First-principles data

Q: What does DFT (r2SCAN) give for MnRhHg2 (Fm-3m, #225) (at 3 GPa)?
A: The density of states within about 0.2 eV of the Fermi level is 0.552 states/eV per atom, the mean Fermi velocity is 6.275 10⁵ m/s, the spin polarisation near the Fermi level is -18.38 % and the largest spin moment on one atom is 4.137 μB.

Task: estimate the WC result for ordered PtNiGe0.5Si1.5 (Pm, #6) (+1.6% biaxial strain in the (100) plane).
Answer: density of states within about 0.2 eV of the Fermi level 0.376 states/eV per atom

Q: What does LDA (VWN) give for ordered Hf0.5Zr0.5N (C2/m, #12) (+3.6% shear strain between [100] and [010])?
A: The density of states within about 0.2 eV of the Fermi level is 0.250 states/eV per atom.

Q: What does DFT (PBEsol) give for HfVO4 (Cmmm, #65) (+2.25% uniaxial strain along [001], other dimensions held)?
A: The density of states within about 0.2 eV of the Fermi level is 0.546 states/eV per atom, the spin polarisation near the Fermi level is 99.99 %, the largest spin moment on one atom is 1.026 μB, the energy relative to the unstrained cell is 7.024 meV/atom and the uniaxial stress, positive in tension is 9.556 GPa.

Q: What does DFT (PBE) give for InIr (Pm-3m, #221)?
A: The density of states within about 0.2 eV of the Fermi level is 0.591 states/eV per atom and the mean Fermi velocity is 3.193 10⁵ m/s.

Q: What does DFT (PBE) give for GdCuAs2 (P4/nmm, #129)?
A: The density of states within about 0.2 eV of the Fermi level is 0.266 states/eV per atom and the largest spin moment on one atom is 6.923 μB.

Task: estimate the LDA (VWN) result for MnFe2Co (Pmmm).
Answer: density of states within about 0.2 eV of the Fermi level 1.985 states/eV per atom, mean Fermi velocity 2.302 10⁵ m/s and largest spin moment on one atom 0.000 μB

Q: What does DFT (PBEsol) give for titanium (Ti) (Im-3m, #229)?
A: The density of states within about 0.2 eV of the Fermi level is 2.160 states/eV per atom, the mean Fermi velocity is 3.110 10⁵ m/s, the elastic constant C11 is 101.3 GPa, the elastic constant C12 is 120.2 GPa and the elastic constant C44 is 38.58 GPa.

Task: estimate the PW91 result for SrHg (Pm-3m, #221).
Answer: density of states within about 0.2 eV of the Fermi level 0.689 states/eV per atom and mean Fermi velocity 6.017 10⁵ m/s

Task: estimate the DFT (PBEsol) result for Sr2RuO2S2 (I4/mmm, #139) (-1.5% biaxial strain in the (110) plane).
Answer: density of states within about 0.2 eV of the Fermi level 0.551 states/eV per atom, spin polarisation near the Fermi level -20.71 %, largest spin moment on one atom 1.076 μB, energy relative to the unstrained cell 5.299 meV/atom and mean in-plane stress, positive in tension -3.218 GPa

Q: What does DFT (r2SCAN) give for ordered Hf0.4Zr0.6N (R-3m, #166) (+0.5% uniaxial strain along [010])?
A: The density of states within about 0.2 eV of the Fermi level is 0.312 states/eV per atom, the energy relative to the unstrained cell is 0.346 meV/atom and the uniaxial stress, positive in tension is 1.946 GPa.

Task: estimate the DFT (PBE) result for GeSi3C3Sn (Pm, #6) (at 10 GPa).
Answer: density of states within about 0.2 eV of the Fermi level 0.110 states/eV per atom

Task: estimate the DFT (PBEsol) result for BaPd2 (Fd-3m, #227) (on the lattice of CaPd2).
Answer: density of states within about 0.2 eV of the Fermi level 0.179 states/eV per atom, shear modulus (Hill average) 50.89 GPa, Young's modulus (Hill average) 137.6 GPa, elastic constant C11 201.8 GPa, elastic constant C12 132.2 GPa and elastic constant C44 65.71 GPa

Task: estimate the TPSS result for Mn4H5 (P-42m, #111).
Answer: density of states within about 0.2 eV of the Fermi level 0.356 states/eV per atom, spin polarisation near the Fermi level -33.80 % and largest spin moment on one atom 3.129 μB

In the lab, Au (Fm-3m) shows a plasma energy of 8.6 eV (Drude fit to optical data).
Q: What does DFT (PBEsol) give for Au (Fm-3m)?
A: The density of states within about 0.2 eV of the Fermi level is 0.283 states/eV per atom, the mean Fermi velocity is 13.39 10⁵ m/s, the Drude plasma energy (mean over directions) is 8.944 eV and the resistivity times mean free path, ρλ (mean over directions) is 8.345 10⁻¹⁶ Ω m².

Task: estimate the DFT (PBEsol) result for WPN3 (Amm2, #38) (remark: doubtful).
Answer: density of states within about 0.2 eV of the Fermi level 0.117 states/eV per atom

Q: What does PBE+D3(BJ) give for simple cubic elemental bismuth?
A: The density of states within about 0.2 eV of the Fermi level is 0.545 states/eV per atom and the mean Fermi velocity is 17.42 10⁵ m/s.

Q: What does DFT (PBEsol) give for MnP-type NiSi (Pnma) (+2% biaxial strain in the (001) plane, other dimensions held)?
A: The density of states within about 0.2 eV of the Fermi level is 0.285 states/eV per atom.

Q: What does DFT-LDA give for Zn2AlSi (Fm-3m) (at 12 GPa) (remark: doubtful)?
A: The density of states within about 0.2 eV of the Fermi level is 0.399 states/eV per atom and the mean Fermi velocity is 10.88 10⁵ m/s.

Task: estimate the WC result for GdPd2P2 (I4/mmm) (remark: doubtful).
Answer: density of states within about 0.2 eV of the Fermi level 0.357 states/eV per atom and spin polarisation near the Fermi level -17.39 %

Q: What does DFT (PBEsol) give for a sheet of SnZrSe2Te2 (+2.4% biaxial strain in its plane) (remark: doubtful)?
A: The density of states within about 0.2 eV of the Fermi level is 0.253 states/eV per atom.

Q: What does DFT-LDA give for RuCoAl2 (P4/mmm, #123) (+2.25% shear strain between [110] and [001])?
A: The density of states within about 0.2 eV of the Fermi level is 0.594 states/eV per atom and the mean Fermi velocity is 3.804 10⁵ m/s.

Task: estimate the DFT (PBEsol) result for CaPd2P2 (I4/mmm, #139) (+3% biaxial strain in the (001) plane, other dimensions held).
Answer: density of states within about 0.2 eV of the Fermi level 0.367 states/eV per atom, energy relative to the unstrained cell 21.77 meV/atom and mean in-plane stress, positive in tension 6.732 GPa

Q: What does SCAN give for YPb3 (Pm-3m) (remark: doubtful: the k-mesh, or the interpolation on it, may be too coarse)?
A: The density of states within about 0.2 eV of the Fermi level is 0.470 states/eV per atom and the mean Fermi velocity is 6.702 10⁵ m/s.

Q: What does DFT (PBE) give for ordered W0.8Mo0.2 (Fmmm, #69) (-0.5% biaxial strain in the (100) plane)?
A: The density of states within about 0.2 eV of the Fermi level is 0.499 states/eV per atom, the energy relative to the unstrained cell is 1.420 meV/atom and the mean in-plane stress, positive in tension is -2.598 GPa.

Q: What does r2SCAN+rVV10 give for A15 niobium-three-tin?
A: The density of states within about 0.2 eV of the Fermi level is 1.348 states/eV per atom.

Task: estimate the DFT (PBEsol) result for Pd4GeGa (P-6m2, #187).
Answer: density of states within about 0.2 eV of the Fermi level 0.424 states/eV per atom

Q: What does revTPSS give for ReWTe4 (P-6m2, #187)?
A: The density of states within about 0.2 eV of the Fermi level is 0.574 states/eV per atom.

Measurements on ZrC (Fm-3m) find a shear modulus of 162 GPa (298 K), a Young's modulus of 400 GPa (ceramic, typical value), a C11 of 472 GPa (rock salt, single crystal), a C12 of 100 GPa (rock salt (B1)) and a C44 of 159.3 GPa (cubic, single crystal, 298 K).
Q: What does SCAN give for rock-salt ZrC (Fm-3m)?
A: The density of states within about 0.2 eV of the Fermi level is 0.134 states/eV per atom, the shear modulus (Hill average) is 171.7 GPa, the Young's modulus (Hill average) is 413.0 GPa, the elastic constant C11 is 479.2 GPa, the elastic constant C12 is 107.8 GPa and the elastic constant C44 is 162.9 GPa.

Task: estimate the DFT (PBEsol) result for RuCuAl2 (P4/mmm, #123) (-2% biaxial strain in the (100) plane).
Answer: density of states within about 0.2 eV of the Fermi level 0.295 states/eV per atom, mean Fermi velocity 6.653 10⁵ m/s, energy relative to the unstrained cell 8.128 meV/atom and mean in-plane stress, positive in tension -5.237 GPa

Task: estimate the DFT (PBEsol) result for SnSi6C3 (Cm, #8) (at 3 GPa).
Answer: density of states within about 0.2 eV of the Fermi level 0.211 states/eV per atom

Q: What does DFT (PBEsol) give for RuCo2Si6 (P-3m1)?
A: The density of states within about 0.2 eV of the Fermi level is 0.351 states/eV per atom, the shear modulus (Hill average) is 58.59 GPa, the Young's modulus (Hill average) is 159.4 GPa, the elastic constant C11 is 262.0 GPa, the elastic constant C12 is 155.0 GPa and the elastic constant C13 is 146.1 GPa.